Simulation summary

formula & symmetry & method & result \\
\hline
La8SiBi3Te4 & R-3m & r2SCAN+rVV10 & mean La Bader volume 24.8 Å³; mean Si Bader volume 39.3 Å³; mean Bi Bader volume 45.4 Å³; mean Te Bader volume 44.3 Å³ \\
Mg3Au2Zn4 & C2/m & r2SCAN meta-GGA & mean Mg Bader volume 6.8 Å³; mean Au Bader volume 30.2 Å³; mean Zn Bader volume 19.5 Å³ \\
Sr2NiRhO6 & P21/c & r2SCAN+U & mean Sr Bader volume 15.4 Å³; mean Ni Bader volume 8.1 Å³; mean Rh Bader volume 9.4 Å³; mean O Bader volume 12.0 Å³ \\
MgMnAs2O7 & P21/c & r2SCAN+U & mean Mg Bader volume 4.9 Å³; mean Mn Bader volume 10.8 Å³; mean As Bader volume 7.3 Å³; mean O Bader volume 14.9 Å³ \\
CmAsO3 & P21/m & r2SCAN meta-GGA & average Bader volume of Cm 16.9 Å³; mean As Bader volume 12.0 Å³; mean O Bader volume 12.7 Å³ \\
Ba2Pd3AgIn4 & P-4m2 & r2SCAN meta-GGA & mean Ba Bader volume 27.2 Å³; mean Pd Bader volume 26.3 Å³; mean Ag Bader volume 24.0 Å³; mean In Bader volume 23.8 Å³ \\
BaTaRuAs2 & I-4m2 & r2SCAN meta-GGA & mean Ba Bader volume 26.1 Å³; mean Ta Bader volume 15.2 Å³; mean Ru Bader volume 20.0 Å³; mean As Bader volume 25.3 Å³ \\
Cs3AuCl2 & Immm & r2SCAN+rVV10 & mean Cs Bader volume 39.9 Å³; mean Au Bader volume 49.5 Å³; mean Cl Bader volume 40.0 Å³ \\
ScZrSi & P-62m & r2SCAN meta-GGA & mean Sc Bader volume 11.7 Å³; mean Zr Bader volume 19.2 Å³; mean Si Bader volume 28.2 Å³ \\
Cr2MnFeN & P4/mmm & r2SCAN meta-GGA & mean Cr Bader volume 11.4 Å³; mean Mn Bader volume 14.0 Å³; mean Fe Bader volume 12.2 Å³; mean N Bader volume 8.9 Å³ \\
LiInSnO4 & Imma & r2SCAN meta-GGA & mean Li Bader volume 3.7 Å³; mean In Bader volume 11.7 Å³; mean Sn Bader volume 10.1 Å³; mean O Bader volume 15.9 Å³ \\
V2OF5 & P1 & r2SCAN+U & mean V Bader volume 7.3 Å³; mean O Bader volume 14.9 Å³; mean F Bader volume 14.0 Å³ \\
Ta3Nb2Pt & P4/mmm & r2SCAN meta-GGA & mean Ta Bader volume 16.9 Å³; mean Nb Bader volume 16.6 Å³; mean Pt Bader volume 21.4 Å³ \\
YCoSi3 & Cmmm & r2SCAN meta-GGA & mean Y Bader volume 14.4 Å³; mean Co Bader volume 15.1 Å³; mean Si Bader volume 17.2 Å³ \\
GdFeO3-type SmTiO3 & - & r2SCAN+U & mean Sm Bader volume 14.8 Å³; mean Ti Bader volume 7.8 Å³; mean O Bader volume 12.6 Å³ \\
RhPt2Ge4 & R-3m & r2SCAN meta-GGA & mean Rh Bader volume 17.4 Å³; mean Pt Bader volume 20.9 Å³; mean Ge Bader volume 15.3 Å³ \\
Pt7Ga2Sn & I4/mmm & r2SCAN meta-GGA & mean Pt Bader volume 18.7 Å³; mean Ga Bader volume 9.7 Å³; mean Sn Bader volume 13.5 Å³ \\
Cs3Rb2TlBr6 & C2/m & r2SCAN+rVV10 & mean Cs Bader volume 40.4 Å³; mean Rb Bader volume 29.7 Å³; mean Tl Bader volume 35.1 Å³; mean Br Bader volume 47.0 Å³ \\
CaCo2(PO4)2 & C2/c & r2SCAN+U & mean Ca Bader volume 12.1 Å³; mean Co Bader volume 10.4 Å³; mean P Bader volume 2.8 Å³; mean O Bader volume 14.9 Å³ \\
CaMgCdF6 & P42nm & r2SCAN meta-GGA & mean Ca Bader volume 11.8 Å³; mean Mg Bader volume 4.6 Å³; mean Cd Bader volume 14.6 Å³; mean F Bader volume 15.6 Å³ \\
Ca2BN2Cl & Pnma & r2SCAN meta-GGA & mean Ca Bader volume 12.8 Å³; mean B Bader volume 3.5 Å³; mean N Bader volume 21.4 Å³; mean Cl Bader volume 29.7 Å³ \\
BaAu12 & I4/mmm & r2SCAN meta-GGA & mean Ba Bader volume 23.5 Å³; mean Au Bader volume 19.4 Å³ \\
Sr2ScPd3As4 & P-4m2 & r2SCAN meta-GGA & mean Sr Bader volume 18.8 Å³; mean Sc Bader volume 12.0 Å³; mean Pd Bader volume 21.3 Å³; mean As Bader volume 23.9 Å³ \\
FrRb2Au3Sb2 & R-3m & r2SCAN+rVV10 & mean Fr Bader volume 43.7 Å³; mean Rb Bader volume 27.4 Å³; mean Au Bader volume 30.1 Å³; mean Sb Bader volume 39.6 Å³ \\
C8H10N4OS2 & P21 & r2SCAN+rVV10 & mean C Bader volume 8.9 Å³; mean H Bader volume 5.7 Å³; mean O Bader volume 17.5 Å³; mean N Bader volume 13.4 Å³; mean S Bader volume 26.2 Å³ \\
La6Pt4Bi & Cmcm & r2SCAN meta-GGA & mean La Bader volume 24.9 Å³; mean Pt Bader volume 34.0 Å³; mean Bi Bader volume 48.3 Å³ \\
C4H13Na5O16P2 & C2/c & r2SCAN+rVV10 & mean Na Bader volume 8.5 Å³; mean H Bader volume 3.1 Å³; mean C Bader volume 6.4 Å³; mean P Bader volume 2.9 Å³; mean O Bader volume 17.1 Å³ \\
Hf2AuSi2 & P4/mbm & r2SCAN meta-GGA & mean Hf Bader volume 14.0 Å³; mean Au Bader volume 22.5 Å³; mean Si Bader volume 16.9 Å³ \\
Y2Mo3Si4 & P21/c & r2SCAN meta-GGA & mean Y Bader volume 14.2 Å³; mean Mo Bader volume 16.9 Å³; mean Si Bader volume 18.0 Å³ \\
OsCl4F2 & P-1 & r2SCAN+rVV10 & mean Os Bader volume 11.6 Å³; mean Cl Bader volume 25.1 Å³; mean F Bader volume 14.2 Å³ \\
NaLi2SbCl8 & P-1 & r2SCAN+rVV10 & mean Na Bader volume 9.5 Å³; mean Li Bader volume 3.6 Å³; mean Sb Bader volume 12.3 Å³; mean Cl Bader volume 32.8 Å³ \\
C6H6S6 & P21/c & r2SCAN+rVV10 & mean C Bader volume 10.3 Å³; mean H Bader volume 5.3 Å³; mean S Bader volume 24.0 Å³ \\